DFT results

* gas-phase dissociative ionization e⁻ + MgH(NMe2) → MgH + NMe2⁺ + 2 e⁻: CCSD(T)//ωB97X-D3(BJ) (remark: not checked against measurements; a ground state's spin is unsure; the ion is taken intact, though it has a lower isomer) thermochemical onset at 0 K 11.96 eV
* the gas-phase dissociative ionization e⁻ + W(CF3)F5 → WF5 + CF3⁺ + 2 e⁻: B2GP-PLYP-D3(BJ)//ωB97X-D3(BJ) (remark: not checked against measurements) thermochemical onset at 0 K 10.81 eV
* electron ionization of gaseous RhCl₂(OH) with neutral loss of RhCl₂ to leave OH⁺ and 2 free electrons: ωB97M-V//ωB97X-D3(BJ) (remark: not checked against measurements; a ground state's spin is unsure) thermochemical onset at 0 K 15.07 eV
* e + RuF₂(NH₂) → NH₂ + RuF₂+ + 2e (dissociative ionization, gas phase): B2GP-PLYP-D3(BJ)//ωB97X-D3(BJ) (remark: not checked against measurements; a ground state's spin is unsure) thermochemical onset at 0 K 12.50 eV
* the gas-phase dissociative ionization e⁻ + AlMe2(SiMe3) → AlMe2 + SiMe3⁺ + 2 e⁻: r²SCAN-D4//ωB97X-D3(BJ) (remark: not checked against measurements) thermochemical onset at 0 K 8.99 eV
* dissociative electron attachment to gas-phase GaI$_{3}$ yielding GaI$_{2}$⁻ + I: CCSD(T)//ωB97X-D3(BJ) (remark: not checked against measurements) thermochemical onset at 0 K -0.42 eV
* gas-phase dissociative ionization e⁻ + Si(iPr)Cl2 → SiCl2 + iPr⁺ + 2 e⁻: ωB97M-V//ωB97X-D3(BJ) (remark: not checked against measurements) thermochemical onset at 0 K 8.85 eV
* the gas-phase ion-pair formation e⁻ + SnMe3(Me-amd) → SnMe3⁺ + Me-amd⁻ + e⁻, Me-amd: N,N'-dimethylacetamidinato: r²SCAN-D4//ωB97X-D3(BJ) (remark: not checked against measurements) thermochemical onset at 0 K 7.70 eV
* gas-phase ion-pair formation e⁻ + SiPh → Si⁺ + Ph⁻ + e⁻: ωB97M-V//ωB97X-D3(BJ) (remark: not checked against measurements) thermochemical onset at 0 K 10.36 eV
* dissociative ionization of gas-phase GaCl$_{2}$(NH$_{2}$) by electron impact to give GaCl(NH$_{2}$)⁺ + Cl + 2e⁻: B2GP-PLYP-D3(BJ)//ωB97X-D3(BJ) (remark: not checked against measurements) thermochemical onset at 0 K 11.74 eV
* the gas-phase dissociative electron attachment e⁻ + CS → C + S⁻: ωB97M-V//ωB97X-D3(BJ) (remark: not checked against measurements) thermochemical onset at 0 K 5.22 eV
* gas-phase dissociative electron attachment e⁻ + TeH(SiMe3) → Te(SiMe3) + H⁻: PBE0-D3(BJ)//ωB97X-D3(BJ) (remark: not checked against measurements) thermochemical onset at 0 K 2.10 eV
* gas-phase dissociative ionization e⁻ + Si(NMe2)3(OEt) → Si(NMe2)2(OEt)⁺ + NMe2 + 2 e⁻: B2GP-PLYP-D3(BJ)//ωB97X-D3(BJ) (remark: not checked against measurements) thermochemical onset at 0 K 9.40 eV
* gas-phase electron-impact dissociative ionization PtOF + e⁻ → O⁺ + PtF + 2e⁻: ωB97M-V//ωB97X-D3(BJ) (remark: not checked against measurements; a ground state's spin is unsure) thermochemical onset at 0 K 17.88 eV
* I⁻ production by DEA to gas-phase CHF$_{2}$I with CHF$_{2}$ as the neutral fragment: PBE0-D3(BJ)//ωB97X-D3(BJ) (remark: not checked against measurements) thermochemical onset at 0 K -0.77 eV
* gas-phase ion-pair formation e⁻ + AlH(iPr) → Al(iPr)⁺ + H⁻ + e⁻: ωB97M-V//ωB97X-D3(BJ) (remark: not checked against measurements) thermochemical onset at 0 K 8.26 eV